DFT results

## dimagnesium silicide (Pnma), substitutional Sb impurity at the Si site (Sb_Si), 1 in 16
MS-PBEl results
density of states within about 0.4 eV of the Fermi energy: 0.164 states/eV per atom

## Bi₂Sb₄S₃Te₆ (Cm), 2D sheet, 1 layer
rVV10 results
hole conductivity effective mass (directional harmonic mean): 0.296 mₑ

## InSiTe3 (P-31m), Ru substituting for In, 1 in 6
r2SCAN meta-GGA results
remark: doubtful
net spin magnetisation per cell: 0.500 μB
maximum spin magnetic moment on a single atom: 0.237 μB

## V₈Mo₃(1 1 0) surface (C2/m), 7.9 Å film
r2SCAN meta-GGA results
E_surf: 3.00 J m⁻²

## CaAuInGa (C2/m), (100) surface, 10.4 Å film
HISS results
E_vac − EF: 3.24 eV

## Hf₃ZrRu₄ (Pmmm), neutral Hf-site vacancy (V_Hf) (site 1 of 2), 32-atom cell
r2SCAN+D3(BJ) results
density of states within about 0.4 eV of the Fermi energy: 0.278 states/eV per atom

## ZrTiAs₂Te₂ (Imm2)
SevenNet-l3i5 (machine-learned potential) results
min. optical phonon freq. at Γ (imag. as negative): 66.18 cm-1

## Zr5Ge3 (P63/mcm)
TM results
density of states within about 0.4 eV of the Fermi energy: 0.530 states/eV per atom

## SrInP (P3m1), neutral P-site vacancy (V_P), 27-atom cell, from the pure elements
HSE06 hybrid DFT results
remark: doubtful: it includes the strain energy of another functional's geometry
formation energy: 2.78 eV

## ScAlInGaO₆ (R3)
DFT (PBEsol) results
heat of formation: -2.56 eV per atom

## LaNiCuSi₂, thin film exposing the (100) face, about 8 Å thick (on the ordered crystal's own axes)
r2SCAN meta-GGA results
density of states within about 0.2 eV of the Fermi energy: 0.581 states/eV per atom

## GdCo₂Si₂ (I4/mmm)
r2SCAN meta-GGA results
density of states within about 0.4 eV of the Fermi energy: 0.474 states/eV per atom
maximum spin magnetic moment on a single atom: 6.860 μB

## Mn2NiGe (P4/mmm), neutral Mn-on-Ni antisite, 32-atom cell
DFT (PBEsol) results
density of states within about 0.4 eV of the Fermi energy: 0.918 states/eV per atom
spin polarization around the Fermi energy: 6.16 %
net spin magnetisation per cell: 37.36 μB
maximum spin magnetic moment on a single atom: 2.268 μB

## SrH₂S₂ (P3̄m1), 2D sheet, 4 layers
HSEsol results
remark: doubtful
CBM effective mass: 0.64 mₑ

## LaCuGa₃(1 0 0) surface (I4mm), 6.4 Å film
DFT (PBEsol) results
E_vac − EF: 3.91 eV

## BaInTeO₆(112̄0) surface (P312), 8.2 Å film
r2SCAN meta-GGA results
average nearest-neighbor distance ⟨dNN⟩: 2.000 Å
slab thickness between the outermost nuclei: 7.594 Å
minimum interatomic distance: 1.831 Å

## SnGe₇Se₈ (Pm), substitutional Bi impurity at the Ge site (Bi_Ge) (site 5 of 7), 1 in 14
HSE06 hybrid DFT results
theoretical widest gap in the density of states around EF: 0.917 eV
theoretical HOMO-LUMO energy gap ΔEHL: 0.000 eV

## Sc2GaAlN4 (Pm), neutral Sc vacancy (site 1 of 2), 32-atom cell, from the pure elements
DFT (PBEsol) results
remark: doubtful: the run may have ended in a false, metastable or unconverged electronic or spin state
formation energy: 9.62 eV

## ScBiRu₂O₆ (R3), neutral O-site vacancy (V_O) (3-fold site), 30-atom cell
BEEF-vdW results
remark: doubtful: the average over energy may be far from the value at the Fermi level itself, and can even change the other way
density of states within about 0.4 eV of the Fermi energy: 0.711 states/eV per atom

## CaYAuGe (F-43m), Si substituting for Ge, 1 in 8
r2SCAN+SOC results
density of states within about 0.4 eV of the Fermi energy: 0.300 states/eV per atom

## Pd₂Al, thin film exposing the (001) face, about 15 Å thick
DFT (PBEsol) results
theoretical band gap: 0.00 eV

## HgZn₂S₂Te (P3m1)
r2SCAN meta-GGA results
heat of formation: -0.56 eV per atom

## La₄Rh (I4₁/amd), substitutional Sr impurity at the La site (Sr_La), 1 in 24
DFT (PBEsol) results
density of states within about 0.4 eV of the Fermi energy: 1.260 states/eV per atom

## InAlS₂(1 0 0) surface (C2), 20.0 Å film
optB88-vdW results
electron affinity χ: 3.48 eV